When SnS (orthorhombic) is measured, the refractive index is 3.6 (single crystal, infrared, extrapolated to zero wavelength, excluding lattice and free-carrier parts, infrared reflection). When beta-SnS (Cmcm) is calculated with HSE06, on the structure from rev-vdW-DF2, of the electrons alone, at long wavelengths, the Δn (HSE06) is 0.909 and the HSE06 refractive index is 3.945.
We ran HSE06, on the structure from r2SCAN+rVV10, of the electrons alone, at long wavelengths on Hf1 Pb1 S3 (Cmcm) and found that its Δn (HSE06) is 0.106 and its HSE06 refractive index is 2.970.
When Cl6 Er1 Li2 Rb1 (P312) is calculated with HSE06, on the structure from r2SCAN+rVV10, of the electrons alone, at long wavelengths, the Δn (HSE06) is 0.081 and the HSE06 refractive index is 1.555.
Measurements on SeO2 (P42/mbc) find a size of the birefringence of 0.03 (at 589 nm) and a refractive index of 1.76 (at 589 nm). When SeO2 (P41212) is calculated with HSE06, on the structure from r2SCAN+rVV10, of the electrons alone, at long wavelengths, the Δn (HSE06) is 0.111 and the HSE06 refractive index is 2.108.
When As1 Hg1 P1 Se2 W1 (P3m1) is calculated with HSE06, on the structure from r2SCAN+rVV10, of the electrons alone, at long wavelengths, the Δn (HSE06) is 1.176 and the HSE06 refractive index is 3.669.
When K2 O12 Sr1 V4 (P4/nbm) is calculated with HSE06, on the structure from r2SCAN, of the electrons alone, at long wavelengths, the Δn (HSE06) is 0.071 and the HSE06 refractive index is 1.718.
We ran HSE06, on the structure from r2SCAN, of the electrons alone, at long wavelengths on sulvanite-type Cu3VTe4 (P-43m) and found that its Δn (HSE06) is 0.000 and its HSE06 refractive index is 2.950.
When Ge1 N4 Ti1 Zn2 (I4̄) is calculated with HSE06, on the structure from r2SCAN, of the electrons alone, at long wavelengths, the Δn (HSE06) is 0.048 and the HSE06 refractive index is 2.443.
When Gd6 O12 W1 (R3̄) is calculated with HSE06, on the structure from r2SCAN, of the electrons alone, at long wavelengths, the Δn (HSE06) is 0.052 and the HSE06 refractive index is 2.034.
When As1 K1 O7 P2 (P1̄) is calculated with HSE06, on the structure from r2SCAN, of the electrons alone, at long wavelengths, the Δn (HSE06) is 0.165 and the HSE06 refractive index is 1.557.
When Mo1 O8 Ti1 W1 (P2₁) is calculated with HSE06, on the structure from r2SCAN+rVV10, of the electrons alone, at long wavelengths, the Δn (HSE06) is 0.189 and the HSE06 refractive index is 2.338.
We ran HSE06, on the structure from r2SCAN+rVV10, of the electrons alone, at long wavelengths on In2 Se3 (P3̄m1) and found that its Δn (HSE06) is 0.431 and its HSE06 refractive index is 2.893.
We ran HSE06, on the structure from r2SCAN, of the electrons alone, at long wavelengths on O6 Sn1 Ti2 (P321) and found that its Δn (HSE06) is 0.103 and its HSE06 refractive index is 2.277.